crystal; case; theory; remark; local s spin magnetization inside the PAW sphere [electrons]; p component of the local spin magnetization in the PAW sphere [electrons]; d-orbital spin population in the atom's PAW sphere [electrons]
amorphous InGaZnO4 generated with a cooling rate of 270 K/ps; "In atom (neighbours O at 2.11, 2.15, 2.18, 2.34 and 2.39 Å; H at 1.91 Å; nearest metal Ga at 2.99 Å; 1.91 Å from the defect) at an O vacancy holding one H (charge 0; as H on metal; the missing O was bonded to 2 In and 2 Zn; nearest metals Zn at 1.9 Å, In at 2.0 Å, In at 2.5 Å, Zn at 2.8 Å and In at 3.5 Å)"; r²SCAN; "a learned potential made the glass; this form is never the stable one in HSE06"; -0.001; 0.000; 0.001